First-principles data

With HSE06, we obtain for RuNiP4 (#4) a calculated minimum vertical gap between the valence and conduction bands of 0.66 eV.
With RPBE, we obtain for TiSiS (#129) (compare: mixture) a RPBE equilibrium volume of 15.30 Å³ per atom and a ΔEf (RPBE) of -0.887 eV atom⁻¹.